Simulation summary

compound	symmetry	theory	plasma energy (a) [eV]	plasma energy (c) [eV]
Sn2Sc4CN	P-3m1	PBEsol + spin-orbit coupling	5.1	1.3
scandium monotelluride	P63/mmc	DFT (r2SCAN)	2.5	1.7